- Ag4SeS in P4mm: r²SCAN shifted to the HSE06 gap zero-frequency electronic refractive index 2.72, high-frequency dielectric constant 7.42, RI at 589 nm 3.12, birefringence in the long-wavelength limit 0.185, Δn at 589 nm 0.395, photon energy at which the direct absorption coefficient reaches 1 μm⁻¹ 2.45 eV
- Pr$_2$Pd$_2$O$_5$ in P4$_2$/m: r²SCAN shifted to the HSE06 gap zero-frequency electronic refractive index 2.42, high-frequency dielectric constant 5.84, RI at 589 nm 2.55, birefringence in the long-wavelength limit 0.209, Δn at 589 nm 0.284, Abbe value 13
- C$_{15}$H$_{12}$S$_4$ in P2$_1$2$_1$2: r²SCAN+rVV10 shifted to the HSE06 gap zero-frequency electronic refractive index 2.03, high-frequency dielectric constant 4.12, RI at 589 nm 2.17, birefringence in the long-wavelength limit 0.369, Δn at 589 nm 0.465, photon energy at which the direct absorption coefficient reaches 1 μm⁻¹ 2.73 eV
- CdUMoO6 in P42nm: r²SCAN+U shifted to the HSE06 gap zero-frequency electronic refractive index 2.45, high-frequency dielectric constant 5.99, RI at 589 nm 2.94, birefringence in the long-wavelength limit 0.126, Δn at 589 nm 0.050, photon energy at which the direct absorption coefficient reaches 1 μm⁻¹ 1.90 eV
- Rb$_2$PbSn$_2$Se$_4$ in C2/m: r²SCAN+rVV10 shifted to the HSE06 gap zero-frequency electronic refractive index 2.99, high-frequency dielectric constant 8.95, RI at 589 nm 3.07, birefringence in the long-wavelength limit 0.715, Δn at 589 nm 0.826, photon energy at which the direct absorption coefficient reaches 1 μm⁻¹ 1.26 eV
- open-framework Si (Si24) in Cmcm: r²SCAN shifted to the HSE06 gap zero-frequency electronic refractive index 3.33, high-frequency dielectric constant 11.1, RI at 589 nm 3.85, birefringence in the long-wavelength limit 0.276, Δn at 589 nm 0.390, photon energy at which the direct absorption coefficient reaches 1 μm⁻¹ 1.89 eV [experimental value: Si (Fd-3m): refractive index 3.4 (rounded); Si (diamond, Fd-3m): electronic permittivity 12]
- HgFeBrF4 in C2/m: r²SCAN+U+rVV10 shifted to the HSE06 gap zero-frequency electronic refractive index 1.76, high-frequency dielectric constant 3.09, RI at 589 nm 1.81, birefringence in the long-wavelength limit 0.224, Δn at 589 nm 0.268, Abbe value 17
- VO2 in P21/c: r²SCAN+U shifted to the HSE06 gap zero-frequency electronic refractive index 2.72, high-frequency dielectric constant 7.38, RI at 589 nm 3.33, birefringence in the long-wavelength limit 0.319, Δn at 589 nm 0.702, photon energy at which the direct absorption coefficient reaches 1 μm⁻¹ 2.11 eV [experimental value: VO2 (phase not stated): refractive index 3.24 (at 1550 nm, semiconducting (insulating) phase); VO2 (semiconducting (low-temperature), P21/c): electronic permittivity 9.7 (in the basal plane, 298 K, perpendicular to c axis of the rutile cell, infrared oscillator fit)]